First-principles data

According to DFT (r2SCAN), Cu₂Zn₃O₅ [R3m] has a ΔHf of -1.15 eV/atom.

According to MACE-MPA-0 (machine-learned potential), TiAg3Se4 [P-43m] has a ΔHf of -0.47 eV/atom.